Computed values

Q: What does PBE+U give for Pt₂EuCP [Cmcm]?
A: The heat of formation is -0.3 eV atom⁻¹.

Task: estimate the LDA result for AlIn₅P₆ [Pm].
Answer: calculated min. direct gap 0.722 eV